DFT results

formula & symmetry & case & theory & result \\
\hline
CsNa$_2$F$_3$ & Immm & (0 1 0) slab, 6.9 Å slab & GGA-PBEsol & surface energy per unit area 0.29 J/m² \\
ZrFe$_5$Ga$_7$ & C2 & - & PBEsol+DMFT & maximum dynamically screened moment of a d shell in the paramagnetic state 1.690 Bohr magnetons; largest instantaneous d-shell magnetic moment 2.272 Bohr magnetons \\
Ti$_4$AlAsN$_2$ & P$\bar{6}$m2 & neutral Al antisite on the Ti site (site 1 of 2), 32-atom supercell, referenced to the pure elements & GGA-PBEsol & energy of formation 2.66 eV \\
ZrRu$_2$Si$_2$ & I4/mmm & (1 0 0) slab, 6.1 Å slab & r²SCAN & surface energy per unit area 2.53 J/m² \\